Computed values

r2SCAN+U run on elpasolite Cs2NaUCl6 finished: saturation magnetic polarisation Js = 0.11 T
r2SCAN+rVV10 run on MnVTe3 (P21/m) finished: saturation magnetic polarisation Js = 0.55 T, spin polarisation at the Fermi level = 93 %
r2SCAN+U run on TlBe2MoF8 (No. 148) finished: saturation magnetic polarisation Js = 0.21 T
r2SCAN+U run on CsTl2CeCl6 (P21/c) finished: saturation magnetic polarisation Js = 0.032 T
r2SCAN run on Y3NbFe8 (No. 160) finished: saturation magnetic polarisation Js = 0.87 T, spin polarisation at the Fermi level = 7 %
r2SCAN run on Sc2MnAl (No. 123) finished: saturation magnetic polarisation Js = 0.45 T, spin polarisation at the Fermi level = -36 %
r2SCAN run on Rh3Pt2Cu (No. 12) finished: saturation magnetic polarisation Js = 0.33 T, spin polarisation at the Fermi level = -6 %
r2SCAN run on NiPaU2S5 (No. 36) finished: saturation magnetic polarisation Js = 0.43 T, spin polarisation at the Fermi level = 66 %
r2SCAN run on Gd3Y13O24 (No. 1) finished: saturation magnetic polarisation Js = 0.14 T
r2SCAN run on FeZn2 (No. 141) finished: saturation magnetic polarisation Js = 0.78 T, spin polarisation at the Fermi level = -32 %
r2SCAN run on KCd2F6 (No. 162) finished: saturation magnetic polarisation Js = 0.072 T, spin polarisation at the Fermi level = -100 %
r2SCAN run on SrMg2IrGa (No. 123) finished: saturation magnetic polarisation Js = 0.026 T, spin polarisation at the Fermi level = 56 %
r2SCAN run on Y9Mg3C2 (No. 164) finished: saturation magnetic polarisation Js = 0.056 T, spin polarisation at the Fermi level = -64 %
r2SCAN run on Rb2UTa3O12 (R-3m) finished: saturation magnetic polarisation Js = 0.028 T, spin polarisation at the Fermi level = -39 %
r2SCAN+U run on NaIn2NpBr6 (No. 146) finished: saturation magnetic polarisation Js = 0.13 T
r2SCAN+U run on ZnVO3 (No. 2) finished: saturation magnetic polarisation Js = 0.17 T
r2SCAN+U run on Sr2LaMn2O7 (No. 139) finished: saturation magnetic polarisation Js = 0.54 T, spin polarisation at the Fermi level = 100 %
r2SCAN+rVV10 run on Gd5Sb3 (No. 193) finished: saturation magnetic polarisation Js = 1.98 T, spin polarisation at the Fermi level = -3 %
r2SCAN+U run on Li3Cr2(PO4)2F2 (No. 2) finished: saturation magnetic polarisation Js = 0.45 T
r2SCAN run on CaCo2P2 (I4/mmm) finished: saturation magnetic polarisation Js = 0.23 T, spin polarisation at the Fermi level = 21 %
r2SCAN run on Rb2KMgF6 (I4/m) finished: saturation magnetic polarisation Js = 0.066 T, spin polarisation at the Fermi level = -100 %
r2SCAN run on Ti3VGa2 (P-3m1) finished: saturation magnetic polarisation Js = 0.069 T, spin polarisation at the Fermi level = -30 %
r2SCAN+U run on FrTiVF6 (No. 74) finished: saturation magnetic polarisation Js = 0.31 T
r2SCAN+U run on K3Cu2MnCl9 (P-3m1) finished: saturation magnetic polarisation Js = 0.10 T, spin polarisation at the Fermi level = 100 %